1. dissociation of [Sn(C2H6O7P2)(OH)(H2O)]⁻ into [Sn(C2H4O7P2)(H2O)2]²⁻ and H⁺ in water, ligand, in any protonation state: 1-hydroxyethane-1,1-diphosphonate: ωB97M-V/SMD//B3LYP-D4 with 12 explicit outer waters (remark: this method missed its lab check; the method's mean absolute error on like measurements is 1.6 log units) acid dissociation constant (pKa) at 25 °C -1.2, standard free energy of reaction (ΔG°_r, 25 °C) -6.6 kJ mol⁻¹
2. Ni(iPr-dad) adsorbed on Al-terminated NiAl(100), iPr-dad: 1,4-diisopropyl-1,4-diazabutadiene: rev-vdW-DF2 (remark: this method missed its lab check) energy of formation from Ni(s), CH4(g), NH3(g) and H2(g) 4.29 eV
3. m-HfO2, Sc substituting for Hf complexed with Sn substituting for Hf, charge 0, spin 1/2, about C1 symmetry, nucleus: Sn with 7 O at 2.03 to 2.42 Å, part of the defect, 5.83 Å from the atom with the most spin: HSE06 (remark: the isotropic part lacks core polarization) smallest-magnitude ¹¹⁹Sn A-tensor principal component 2.28 MHz, intermediate-magnitude principal component of the tin-119 hyperfine interaction 2.51 MHz, A(¹¹⁹Sn) principal value (largest in magnitude) 2.74 MHz
4. amorphous gallium-zinc oxide (1:1 Ga:Zn), Ga atom (bonded to 4 O; 3.53 Å from the defect) (the lower in coupling of 2 such) at an O vacancy with one H 2.4 Å away (charge -1; as H on metal; the missing O was bonded to 1 Ga and 2 Zn; the metals nearest to the vacant site are Ga at 1.4 Å, Zn at 1.6 Å, Zn at 1.7 Å, Ga at 3.3 Å and Ga at 3.4 Å): HSE06 on r²SCAN geometries (remark: such values missed their lab check; a learned potential made the glass; metals trap two of the electrons) ⁷¹Ga quadrupole coupling C_Q (eQV_zz/h) -14.2 MHz
5. amorphous indium-gallium oxide (1:5 In:Ga), Ga atom (bonded to 5 O; to 4 O without the defect; 3.36 Å from the defect) at an O vacancy holding one H (charge +1; as H on metal; the missing O was bonded to 3 Ga; nearest metals Ga at 1.8 Å, Ga at 2.0 Å, Ga at 2.1 Å, Ga at 3.1 Å and Ga at 3.6 Å): r2SCAN (remark: such values missed their lab check; a learned potential made the glass) ⁷¹Ga quadrupole coupling C_Q (eQV_zz/h) -21.7 MHz, quadrupolar asymmetry parameter η_Q 0.86
6. clean Ta(110), ordered monolayer of the alkyne C10H18 (R-C≡CH → RCC* + ½ H2, R = octyl), 5.21 × 10¹⁴ molecules/cm², 2 per cell: optB88-vdW on rev-vdW-DF2 geometries (remark: not checked against measurements) reaction energy per molecule relative to the uncoated surface and gas-phase molecules (negative = favorable) -4.45 eV
7. cubic Y2O3 (Ia-3), Al on Y's site next to a vacancy of O, charge -1, spin 1/2, on the Y site with 6 O at a mean 2.28 Å, about C1 symmetry, nucleus: Al with 2 O at 1.80 to 1.81 Å, part of the defect, 3.31 Å from the atom with the most spin: r²SCAN on HSE06 geometries (remark: the isotropic part lacks core polarization) a_iso(²⁷Al) -129 MHz, ²⁷Al anisotropic hyperfine constant b (A∥ = a + 2b) 17.6 MHz
8. Na2Si2O5 glass, reaction Na-O + HF → Na-F + H-O of one molecule with one Na-O bond, one reaction site selected for a low transition state, bond length 2.55 Å, 5 O on the attacked Na, 1 Si and 3 Na on the leaving O, angles to that bond at O of 84°, 89° and 161°: r²SCAN+rVV10 (remark: this method missed its lab check on reaction energies; a learned potential made the glass; other bonds change too; the search is unsure in glasses with a metal; the molecule falls apart with no barrier; the attacked bond doesn't fully break) reaction energy ΔE referenced to the isolated molecule and the bare glass, negative if favorable -1.83 eV
9. Mo(cyclo[CCHCHCHCHCH]) adsorbed on Si-terminated Mo3Si(110) precovered with 17.7 Si per nm², slab cell with a surface area of 1.35 nm²: rev-vdW-DF2 (remark: the surface itself rearranges; the layer rearranges into a lower form than its reference; the search may have missed a lower arrangement of the layer) nearest-neighbour Mo_ads–Si_surf distance 2.43 Å, nearest-neighbour C_ads–Si_surf distance 1.92 Å, max. Mo-C bond length (adsorbate) 2.36 Å, longest C–C bond in the adsorbed species 1.44 Å
10. ClO⁻-mediated Ge–Ge bond oxidation of the Ge model cluster GeH(OH)2–GeH3 in water, 1 M etchant, +3 explicit H2O, multi-step oxidation: B3LYP-D4/C-PCM (remark: this method missed its lab check; only the oxidant's O transfer was searched, and its Cl transfer may be much faster; ωB97M-V's barriers for Ge and SiGe are far above those from measured etch rates) G(top) − G(bottom) at 25 °C for the two points that set the ωB97M-V barrier 65.6 kJ mol⁻¹
11. aqueous acid-hydrolysis intermediate for In-P bond cleavage in the InP cluster model In(OH)2(H2O)-PH2 with H3O⁺, 2 further explicit waters, etchant at 1 mol/L, hydrolysis; at this point: with the bond whole and no new group other than water on the metal: ωB97M-V/SMD//B3LYP-D4 In–P(leaving group) Wiberg bond index 0.48, IAO charge on the central In atom 1.49 e, net atomic charge of the leaving P from IAO population analysis 0.21 e
12. amorphous indium gallium zinc oxide with an atomic ratio of In:Ga:Zn = 2:1:2, O atom (bonded to 1 In, 1 Ga and 1 Zn; to 2 In, 1 Ga and 1 Zn without the defect; 2.43 Å from the defect) at an O vacancy holding two H (charge +2; as one H on metal and a hydroxyl; the missing O was bonded to 2 In and 1 Zn; nearest metals In at 1.8 Å, Zn at 2.5 Å, Zn at 2.7 Å, In at 2.8 Å and Zn at 3.2 Å): r2SCAN (remark: such values missed their lab check; a learned potential made the glass; the structure isn't a minimum in HSE06; includes a lasting rearrangement of the glass) ¹⁷O QCC (C_Q) 4.50 MHz, quadrupolar asymmetry parameter η_Q 0.66
13. gaseous SnMe3(SiMe3), name: trimethyl(trimethylsilyl)tin: G0W0@ωB97X-D3(BJ)//ωB97X-D3(BJ) (remark: not checked against measurements) electron binding energy of occupied level 2, numbered downward from the highest with degenerate levels taken together 9.8 eV, electron binding energy of occupied level 3, numbered downward from the highest with degenerate levels taken together 11.0 eV, electron binding energy of occupied level 4, numbered downward from the highest with degenerate levels taken together 13.5 eV, electron binding energy of occupied level 5, numbered downward from the highest with degenerate levels taken together 13.8 eV, electron binding energy of occupied level 6, numbered downward from the highest with degenerate levels taken together 14.3 eV, electron binding energy of occupied level 7, numbered downward from the highest with degenerate levels taken together 14.7 eV
14. orthorhombic RhSi (No. 62), vacancy-assisted Sn migration, Si-site species + V_Si pair, cell setting with b < a < c: r2SCAN (remark: not checked against measurements) solute–vacancy binding enthalpy at 0 K (positive when the pair is bound) 0.34 eV
15. reaction Al(EtCp)I* → Al(EtCp)* + I* on Al/Co-terminated CoAl(110): harmonic transition-state theory on RPBE//rev-vdW-DF2 (remark: an adsorbate's ring lies on the surface, and has nearly left its metal; an earlier saddle may be higher) log10(k_f/s⁻¹) at 200 °C 3.7, log10(k_f/s⁻¹) at 300 °C 5.2, log10(k_f/s⁻¹) at 400 °C 6.2
16. α-Ga2O3 (R-3c) with Ge on 3.12% of the Ga sites (1.3×10²¹ cm⁻³), periodic array of neutral dopants, at the undoped r2SCAN lattice, no spin-orbit coupling: HSE06 on r²SCAN geometries (remark: this method missed its lab check) rigid-band conductivity effective mass of the pure host at the same free-electron density 0.422 m₀, unscreened Drude plasma frequency of the pure host with equivalent rigid-band electron doping 2.06 eV
17. α-cristobalite SiO2(101) with 4.9 single silanols per nm², band of the rock of CH3 bonded to N (mixed with the antisymmetric N-C stretch of CH3 bonded to N; torsion of OH bonded to Si; the 2nd highest in wavenumber of 3 such; 9 modes per cell) at the reacting site after the step Hf-O-H* + Hf(NMe2)4 → Hf-O-Hf(NMe2)3* + HNMe2 (earlier: HfCl4 binds at O-H and loses Cl as HCl, then H2O replaces the grafted group's Cl with OH, releasing HCl (three times)), 1.6 nm² cell: rev-vdW-DF2 (remark: such values missed their lab check in r2SCAN+rVV10; the product may have lower forms) harmonic vibrational frequency (intensity-weighted average) 1106 cm-1
18. amorphous In-Ga oxide (In:Ga = 1:2), O atom (bonded to 1 In and 2 Ga; 2.86 Å from the defect) at interstitial H (charge -1; as a hydroxyl; nearest metals Ga at 2.4 Å, Ga at 2.5 Å, Ga at 2.8 Å, In at 2.9 Å and In at 3.2 Å): r2SCAN (remark: not checked against measurements; a learned potential made the glass; metals trap two of the electrons, and in HSE06 such forms are almost never as stable as charge +1; includes a lasting rearrangement of the glass; without the cell's charged background, about 0.2 eV higher per unit of positive charge; with the core hole its sign may differ) O 1s binding energy shift in the initial-state approximation, relative to the O mean in the pristine film -0.18 eV, O 1s BE shift (initial state only, same atom, defective minus pristine) -0.02 eV
19. polar Pca2₁ phase of Hf0.5Zr0.5O2 with 6.25 cat.% Y and 3.12 cat.% W, relaxed lattice parameters and positions (zero stress), one Zr15Hf14Y2WO64 SQS, no configurational averaging: PBEsol (remark: not checked against measurements) ⟨ε_∞⟩ 5.36
20. sinoite (Si2N2O), C substituting for N complexed with antisite N on the O sublattice, charge +1, spin 1/2, about C1 symmetry, nucleus: N with 1 C at 1.48 Å and 2 Si at 1.71 to 1.87 Å, part of the defect and with the most spin: HSE06 ¹⁴N A-tensor eigenvalue of smallest magnitude -3.17 MHz, ¹⁴N HFC principal value A_ii (second largest in magnitude) -3.69 MHz, largest-magnitude principal component of the nitrogen-14 hyperfine interaction 67.4 MHz, core-polarization contribution to the ¹⁴N isotropic hyperfine coupling constant -23.5 MHz
21. Pd at the (21-31) twin boundary in hcp Ru, substituting for Ru 2.2 Å from the boundary plane, one solute atom per 0.93 nm²: r2SCAN (remark: this method missed its lab check) solute binding energy relative to a substitutional site in bulk Ru, negative if bound -0.30 eV
22. amorphous gallium-zinc oxide (2:1 Ga:Zn), Ga atom (bonded to 5 O; 3.46 Å from the defect) at interstitial H (charge -1; as H on metal; nearest metals Zn at 1.6 Å, Ga at 1.9 Å, Ga at 2.9 Å, Ga at 2.9 Å and Ga at 3.0 Å): r2SCAN (remark: such values missed their lab check; a learned potential made the glass; usually not the lowest form at this charge; the sign means little, as η is near 1) ⁷¹Ga quadrupole coupling C_Q (eQV_zz/h) -9.7 MHz, quadrupolar asymmetry parameter η_Q 0.95
23. C on O's site near the interface of amorphous HfO2 on amorphous InGaZnO4, 6.7 Å into the amorphous InGaZnO4 from interface 1: TASK (remark: one site in one model; a metastable level in HSE06; the glass itself may hold the carrier; a nearby site is lower; a lower state of another sort isn't counted; includes a wider rearrangement of the stack; the same calculation in HSE06 missed its lab check) +3/+2 CTL referenced to the VBM of amorphous InGaZnO4 0.64 eV
24. rupture of the Sc-N linkage in the ScCl2(H2O)-NHSc(OH)2(H2O) cluster (a model of ScN) by H2O2 with its O-O bond intact, in water, 3 added explicit waters, c(etchant) = 1 mol/L, via initial addition of the new group to the metal: PBE0-D3(BJ)/SMD//B3LYP-D4 (remark: this method missed its lab check; the change with temperature is unreliable; rough, as its top isn't a saddle; the metal has fewer neighbors than in many solids, so may react far more easily than its film; the metal may hold too few waters; ωB97M-V's barriers on metals are below measured ones; forms with a further bridge, which can be much lower, were left out) log10 k (Eyring, per bond, k in s⁻¹, 80 °C, 1 M etchant) 4.7